## gaseous Ga(NHMe)3, name: tris(methylamido)gallium
r2SCAN-D4//ωB97X-D3(BJ) results
remark: this method's mean absolute error is over its lab check's limit
VIE: 7.46 eV

## freestanding (101)-oriented rutile GeO2 (P42/mnm) film 4 cation layers thick, clean slab
one-shot HSE06 on r2SCAN+rVV10 orbitals and geometries results
remark: not checked against measurements; the k-mesh can miss a band edge
mean IE of the two faces: 8.68 eV
electron affinity referenced to the mean vacuum level of the two surfaces: 5.30 eV
calculated bandgap energy (counting any surface states): 3.38 eV

## reaction Ti(Cp)* → Ti(cyclo[CCHCHCHCH])* + H* on Si-terminated C54-TiSi2(111)
RPBE//rev-vdW-DF2 results
remark: this method puts whole depositions too far uphill
ΔE_rxn (species adsorbed separately): 0.75 eV

## C-substituted Pca2₁ Hf0.5Zr0.5O2, 6.25% of cation sites, cell relaxed to zero stress, single Hf15Zr15C2O64 SQS, all units switched together through Pbcm, oxygen penetrating the cation planes
HSE06 on r2SCAN+rVV10 geometries results
calculated bandgap energy (at the transition state): 5.21 eV

## amorphous InGaZnO4 with 6.9 OH/nm², bis(ethylcyclopentadienyl)ruthenium adsorbed on a full inhibitor layer of butanethiol (bound by BuSH + OH* → C4H9S* + H2O; 5.2 per nm²), slab cell with a surface area of 1.16 nm²
transition-state theory on rev-vdW-DF2//r2SCAN+rVV10 results
remark: not checked against measurements; one patch of a glass that a learned potential made; the slab has a lower form; with estimated vibrations
base-10 logarithm of the rate constant for desorption of the intact molecule in s⁻¹ at 150 °C: 12.1

## Ga_In + H near the interface of amorphous HfO2 on amorphous In2O3, d_int = 3.1 Å (in a-In2O3, from interface #1)
r2SCAN results
remark: one site in one model; a metastable level in HSE06; the glass itself may hold the carrier; the same calculation in HSE06 missed its lab check
thermodynamic charge-state transition energy (+3/+2) measured from the valence band top of amorphous In2O3: 1.08 eV
thermodynamic charge-state transition energy (+2/+1) measured from the valence band top of amorphous In2O3: 0.10 eV

## HfO2/GaAs(001) stack (Ga-terminated substrate), O atom (bonded to 4 Hf at 2.15 to 2.35 Å; 5.6 Å into the amorphous HfO2 from the interface) in a stack
HSE06 ΔSCF results
remark: atoms' shifts narrowly missed their lab check; one small model of the interface
ΔBE(O 1s) vs. the amorphous HfO2 interior mean: 0.04 eV

## TaF(OH) → TaF + OH (gas phase)
B2GP-PLYP-D3(BJ)//ωB97X-D3(BJ) results
remark: not checked against measurements; a ground state's spin is unsure; spin-contaminated
dissociation energy at 0 K: 5.57 eV

## CdTe in F-43m, Mn on Cd's site at the intrinsic stacking fault on (111), charge 0
PBEsol on r2SCAN geometries results
remark: not checked against measurements
E_seg at the site nearest the fault plane, negative for binding: -0.001 eV

## amorphous indium gallium zinc oxide with an atomic ratio of In:Ga:Zn = 2:3:1, O atom (bonded to 2 Ga and 1 Zn at 1.87 to 1.99 Å), quenched, defect-free, sample ID 2
r2SCAN results
remark: such values missed their lab check; a learned potential made the glass
NQCC C_Q for ¹⁷O: -2.61 MHz
ηQ: 0.73

## wurtzite GaN with La on 16.7% of the cation sites, (0001) film at 0% biaxial strain, one quasi-random Ga40La8N48 cell
PBEsol results
remark: not checked against measurements
√(C33^D/ρ): 6.65 km/s

## loss of neutral CO on electron ionization of gas-phase Au(CO) to leave Au⁺ and 2 free electrons
ωB97M-V//ωB97X-D3(BJ) results
remark: not checked against measurements; unsure, as CCSD(T) disagrees
thermochemical threshold at 0 K: 9.35 eV